LaCuCoGe2 (space group I-4m2)
functional: DFT-PBEsol
density of states within about 0.2 eV of the Fermi level: 0.737 states/eV per atom
spin polarisation near the Fermi level: -36.99 %
largest spin moment on one atom: 0.815 μB

VS2 (space group P-3m1), sheet, 1 layer
functional: DFT-PBE
density of states within about 0.2 eV of the Fermi level: 0.786 states/eV per atom

(0001) Co2 Fe1 surface (space group P-3m1), film thickness 18.5 Å
functional: DFT-PBE
density of states within about 0.2 eV of the Fermi level: 1.197 states/eV per atom
spin polarisation near the Fermi level: -70.75 %
largest spin moment on one atom: 2.525 μB

(10-10) Cd3 In1 surface (space group R-3m), film thickness 3.9 Å
functional: DFT-PBEsol
density of states within about 0.2 eV of the Fermi level: 0.450 states/eV per atom

MnNiAgGa (space group P4mm), (110) surface, 8.1 Å film
functional: DFT-PBE
density of states within about 0.2 eV of the Fermi level: 0.673 states/eV per atom
spin polarisation near the Fermi level: -29.54 %
largest spin moment on one atom: 3.824 μB

(001) fcc Ag surface, film thickness 10.1 Å
functional: DFT-PBE
density of states within about 0.2 eV of the Fermi level: 0.254 states/eV per atom

I1 P1 W1 (space group P6₃mc), atomically thin sheet, 1-layer slab
functional: PBE+D3(BJ)
density of states within about 0.2 eV of the Fermi level: 0.584 states/eV per atom

ThOs2Si2 (space group I4/mmm)
functional: DFT-PBEsol
density of states within about 0.2 eV of the Fermi level: 0.531 states/eV per atom

(110) cubic NbC surface, film thickness 7.9 Å
functional: DFT (r2SCAN)
density of states within about 0.2 eV of the Fermi level: 0.446 states/eV per atom

Si1 Sn1 (space group P6₃/mmc)
functional: DFT-PBE
density of states within about 0.2 eV of the Fermi level: 0.502 states/eV per atom

LuIn3 (space group Pm-3m), (111) surface, 10.3 Å film
functional: DFT-PBE
remark: doubtful
density of states within about 0.2 eV of the Fermi level: 0.467 states/eV per atom

(10-11) corundum-type Ti₂O₃ surface, film thickness 8.3 Å
functional: DFT-PBE
density of states within about 0.2 eV of the Fermi level: 0.484 states/eV per atom

(11-20) Mo1 N2 V1 surface (space group P6₃/mmc), film thickness 5.6 Å
functional: DFT-PBE
density of states within about 0.2 eV of the Fermi level: 0.857 states/eV per atom

NbWO4 (space group I-4m2)
functional: DFT-PBE
density of states within about 0.2 eV of the Fermi level: 0.247 states/eV per atom

(100) N1 Nb1 Ta1 surface (space group P4/nmm), film thickness 4.7 Å
functional: DFT-PBE
density of states within about 0.2 eV of the Fermi level: 0.802 states/eV per atom

(10-10) S1 Zr1 surface (space group P6₃/mmc), film thickness 11.6 Å
functional: DFT (r2SCAN)
density of states within about 0.2 eV of the Fermi level: 0.474 states/eV per atom

(001) Al2 Ga1 Ti3 surface (space group P2/m), film thickness 13.9 Å
functional: DFT-PBE
density of states within about 0.2 eV of the Fermi level: 1.095 states/eV per atom

GeSiCSn (space group P3m1), (11-20) surface, 5.6 Å film
functional: DFT-PBEsol
density of states within about 0.2 eV of the Fermi level: 0.323 states/eV per atom

TaNbC2 (space group C2/m), (100) surface, 6.3 Å film
functional: DFT-PBE
density of states within about 0.2 eV of the Fermi level: 0.402 states/eV per atom

SnSi4C3Ge2 (space group R3m), (11-20) surface, 7.0 Å film
functional: DFT-PBEsol
density of states within about 0.2 eV of the Fermi level: 0.211 states/eV per atom

FeCo, (110) film, about 10 Å thick
functional: WC
density of states within about 0.2 eV of the Fermi level: 0.687 states/eV per atom
spin polarisation near the Fermi level: -47.96 %
largest spin moment on one atom: 2.812 μB

TaVP2 (space group Imm2), (010) surface, 9.9 Å film
functional: DFT (r2SCAN)
density of states within about 0.2 eV of the Fermi level: 0.540 states/eV per atom

Mo1 Re1 S4 (space group Pmmn), atomically thin sheet, 1-layer slab
functional: DFT-PBEsol
density of states within about 0.2 eV of the Fermi level: 0.516 states/eV per atom

1T-CoTe₂, atomically thin sheet, 3L
functional: DFT (r2SCAN)
density of states within about 0.2 eV of the Fermi level: 0.488 states/eV per atom